Calculated properties

- Al₂O₃ on (0001)-oriented GaN, N atom (bonded to 3 Ga at 1.83 to 1.85 Å; 2.2 Å from the defect's centre; 1.3 Å into the GaN from the interface at the Ga face (0001) of GaN) at a Ga vacancy (charge -3; 3.4 Å into the GaN from the interface at the Ga face (0001) of GaN) in a stack: HSE06 ΔSCF (remark: atoms' shifts narrowly missed their lab check; one small model of the interface; the glass has partly ordered; includes a wider rearrangement of the stack) N 1s binding energy shift with respect to the same atom without the defect -2.33 eV
- amorphous SiO₂ with a surface OH density of 4.1 nm⁻², N atom (in C2H6NSb; bonded to 2 C and Sb) of the adsorbed product of the step O-H* + O-Sb(NMe2)2* → (O)2Sb(NMe2)* + HNMe2 (earlier: Sb(NMe2)3 binds at O-H and loses NMe2 as HNMe2), coverage 0.69 × 10¹⁴ cm⁻²: PBEsol ΔSCF on r²SCAN+rVV10 geometries (remark: not checked against measurements; one small patch, and a learned potential made the glass; the surface is metastable, as it has a lower form; the product may have lower forms; less sure, as electrons probably drifted into a level that the hole pulls down) core-level N 1s binding-energy shift (relative to N bonded to 2 C and Sb in gaseous Sb(NMe2)3) 0.54 eV
- Si₃N₄ on polar GaN surfaces, N atom (bonded to 3 Si at 1.66 to 1.85 Å; 1.7 Å from the defect's centre; 3.6 Å into the amorphous Si3N4 from the interface at the N face (000-1) of GaN) at a Si dangling bond (backed by three N) (charge +1; 4.9 Å into the amorphous Si3N4 from the interface at the N face (000-1) of GaN) in a stack: HSE06 ΔSCF (remark: atoms' shifts narrowly missed their lab check; one small model of the interface; includes this model's interface dipole) shift in the nitrogen 1s core-electron binding energy from its mean inside the pristine GaN 1.22 eV
- AlN(101̄0) slab with each top Al terminated by a single NH₂ and each top N by a single H, N atom (in C2H8AlN2; bonded to H, N and Al; accepting 2 H bonds from N, donating an H bond to N) of the adsorbed product of the step N-AlEt2* + N2H4 → N-AlEt(NHNH2)* + C2H6 (earlier: AlEt3 monomer binds at N-H and loses Et as C2H6), coverage 1.08 × 10¹⁴ cm⁻²: PBEsol ΔSCF on r²SCAN+rVV10 geometries (remark: not checked against measurements; the product may have lower forms) N 1s binding energy shift relative to N bonded to 2 H and N in gas-phase N₂H₄ -3.69 eV
- Ge(100)-(2×1), with one H on each dimer atom, N atom (in F2N; bonded to 2 F, and to Ge of the surface) of reacted NF3 (split into F2N (on Ge) and F (on Ge)), coverage 0.78 per nm²: HSE06 ΔSCF on r²SCAN+rVV10 geometries (remark: not checked against measurements; other products may be lower; less sure, as electrons probably drifted into a level that the hole pulls down) ΔBE(N 1s) vs. gas-phase NF₃ (reference N bonded to 3 F) -7.92 eV
- clean (1̄11) face of HfO₂ in the monoclinic phase, N atom (in C2H6N; bonded to 2 C, and to Hf of the surface) of the adsorbed product of the step Sn(NMe2)4 → Sn(NMe2)3* + NMe2*, coverage 0.76 × 10¹⁴ cm⁻²: HSE06 ΔSCF on r²SCAN+rVV10 geometries (remark: not checked against measurements; the product may have lower forms) N 1s binding energy shift with respect to N bound to 2 C and one Sn in gas-phase TDMASn -1.30 eV
- hydroxylated anatase TiO₂(001) at a terminal OH coverage of 4.7 nm⁻², N atom (in C8H20N2Ti; bonded to 2 C and Ti; one of 2 alike) of the adsorbed product of the step O-H* + O-Ti(NEt2)3* → (O)2Ti(NEt2)2* + HNEt2 (earlier: Ti(NEt2)4 binds at O-H and loses NEt2 as HNEt2), coverage 0.78 × 10¹⁴ cm⁻²: r²SCAN ΔSCF on r²SCAN+rVV10 geometries (remark: not checked against measurements; the real surface's full reconstruction is left out; the product may have lower forms) core-level N 1s binding-energy shift (relative to N bonded to 2 C and Ti in gaseous Ti(NEt2)4) 0.53 eV, initial-state part of the N 1s shift (relative to N bonded to 2 C and Ti in gaseous Ti(NEt2)4) 1.53 eV, final-state (screening) part of the N 1s shift (relative to N bonded to 2 C and Ti in gaseous Ti(NEt2)4) -1.00 eV
- clean (010)-oriented NiSi surface (Pnma convention, b shorter than a and c), N atom (in C3H10NSi; bonded to H and Si, and to Si of the surface) of reacted SiMe3(NHSiMe3) (split into C3H9Si (on Si) and C3H10NSi (on Si)), coverage 0.44 × 10¹⁴ cm⁻²: r²SCAN ΔSCF on r²SCAN+rVV10 geometries (remark: not checked against measurements; the thin slab distorts; the surface is metastable, as it has a lower form; other products may be lower) core-level N 1s binding-energy shift (relative to N bonded to H and 2 Si in gaseous SiMe3(NHSiMe3), after adding the adsorbate-free surface's work function) -1.17 eV, initial-state part of the N 1s shift (relative to N bonded to H and 2 Si in gaseous SiMe3(NHSiMe3), after adding the adsorbate-free surface's work function) 1.24 eV, final-state (screening) part of the N 1s shift (relative to N bonded to H and 2 Si in gaseous SiMe3(NHSiMe3), after adding the adsorbate-free surface's work function) -2.41 eV
- Al2O3 on Al0.25Ga0.75N(0001), N atom (bonded to 2 Al at 1.89 to 1.90 Å and 2 Ga at 1.96 to 1.97 Å; 3.2 Å from the defect's centre; 4.1 Å into the Al0.25Ga0.75N from the interface at the Ga face (0001) of Al0.25Ga0.75N) at an N vacancy (charge 0; spin moment 1 μB; 4.0 Å into the Al0.25Ga0.75N from the interface at the Ga face (0001) of Al0.25Ga0.75N) in a stack: HSE06 ΔSCF (remark: atoms' shifts narrowly missed their lab check; one small model of the interface; the glass has partly ordered; the mean of any spin-split line) N 1s binding energy shift with respect to the same atom without the defect -0.21 eV
- clean MgO(100) slab, N atom (in a molecule with no bond to the surface; bonded to H and 2 Si) of intact adsorbed SiMe3(NHSiMe3), coverage 0.71 × 10¹⁴ cm⁻²: PBEsol ΔSCF on r²SCAN+rVV10 geometries (remark: not checked against measurements) core-level N 1s binding-energy shift relative to N bonded to H and 2 Si in gaseous SiMe3(NHSiMe3) -0.46 eV
- bare amorphous InGaZnO4, N atom (in C4H12HfN2; bonded to 2 C and Hf, and to Zn of the surface) of the adsorbed product of the step Hf(NMe2)3* → Hf(NMe2)2* + NMe2* (earlier: Hf(NMe2)4 dissociates at its bond to NMe2), coverage 0.86 per nm²: PBEsol ΔSCF on r²SCAN+rVV10 geometries (remark: not checked against measurements; one small patch, and a learned potential made the glass; the product may have lower forms) shift of the nitrogen 1s binding energy from that of nitrogen bonded to 2 C and one Hf in tetrakis(dimethylamino)hafnium vapour 1.05 eV
- hydroxylated m-ZrO₂(1̄11) at a bridging OH coverage of 4.5 nm⁻², N atom (bonded to 2 C and Zr; one of 2 alike) of intact adsorbed Zr(NEtMe)4, coverage 0.75 × 10¹⁴ cm⁻²: PBEsol ΔSCF on r²SCAN+rVV10 geometries (remark: not checked against measurements; a bond of the surface opens) ΔBE(N 1s) vs. N bonded to 2 C and Zr in Zr(NEtMe)4(g) -0.50 eV